crystal, case, method, remark, ⁶⁷Zn quadrupole coupling constant (C_Q) [MHz], EFG tensor asymmetry
amorphous InGaZnO4 of low density (5.53 g/cm³), "Zn atom (bonded to 4 O; 3.75 Å from the defect) at an O vacancy holding one H (charge -1; as H on metal; the missing O was bonded to 2 In and 1 Ga; nearest metals In at 1.9 Å, Ga at 1.9 Å, In at 2.1 Å, Zn at 3.9 Å and Zn at 3.9 Å)", DFT-r2SCAN, "such values missed their lab check; a learned potential made the glass; metals trap two of the electrons, and in HSE06 such forms are almost never as stable as charge +1", -26.3, 0.17